YHf5N4 (space group C2/m), neutral N vacancy by r2SCAN meta-GGA → vacancy-induced Δμ_tot 0.00 Bohr magnetons
CoIr (space group I41/amd) by r2SCAN meta-GGA → volumetric mass density 16.51 g/cm³, energy above the convex hull of competing phases 60 meV atom⁻¹, cohesive energy per atom 5.87 eV/atom, DOS at EF 0.95 per eV per atom
tetragonal InNi₆Si (space group P4/mmm) by DFT-LDA → enthalpy of formation -0.3 eV/atom
(010)-oriented monoclinic BaAs₂O₆ surface (space group C2/c) by r2SCAN meta-GGA → specific surface energy 0.6 J/m²
BaAlIO6 (space group P312) by HSE06 hybrid DFT → theoretical minimum vertical gap between the valence and conduction bands 5.07 eV, volumetric mass density 4.98 g/cm³, energy above the convex hull of competing phases -53 meV atom⁻¹
Pb3CdSe4 (space group R-3m) by r2SCAN meta-GGA → net magnetic moment μ 0.0 μB per atom
monoclinic Bi₁₁PbF₃₆ (space group C2) by r2SCAN0 → volume per atom 13 Å^3/atom
trigonal Zr₅K₄O₁₂ (space group P3̄m1) by QSGW with the vertex → fundamental gap from vertex-corrected quasiparticle self-consistent GW 6.29 eV, lowest direct QP bandgap (QSGW incl. vertex correction) 6.29 eV
orthorhombic C₂N₂S (space group Cmce) by HSE06 hybrid DFT → theoretical energy band gap 5.0 eV
LaPt2Al2 (space group I4/mmm) by r2SCAN meta-GGA → volumetric mass density 9.83 g/cm³, energy above the convex hull of competing phases -33 meV atom⁻¹, cohesive energy per atom 5.70 eV/atom, DOS at EF 0.62 per eV per atom
tetragonal Sn₂CuZr (space group P4/nmm) by r2SCAN meta-GGA → net magnetic moment μ 0.0 μB per atom
SnHf₂N MAX phase by r2SCAN meta-GGA → enthalpy of formation -1.1 eV/atom